Calculated properties

r²SCAN run on monoclinic Fr₂EuP₂O₇ (C2/c, no. 15) finished: VB1–VB2 splitting in the spin channel of the VBM = 0.00 eV
r2SCAN+U shifted to the HSE06 gap run on monoclinic Li₂AlCrO₄ (P2/m, no. 10) finished: refractive index at 589 nm normal to the ab plane = 1.80, refractive index at 589 nm for light polarized along b = 1.90, refractive index along the a axis at 589 nm = 1.91
r²SCAN run on α-RbN₃ finished: B0 = 21 GPa; vs expt.: bulk modulus = 24 GPa
r²SCAN run on CaAu8In3 (R3m) finished: average volume per atom = 20.5 Å³/atom